DFT (PBEsol) run on PdNi [P-3m1], -3% biaxial strain in the (0001) plane finished: strain normal to the (0001) plane = 2.947 %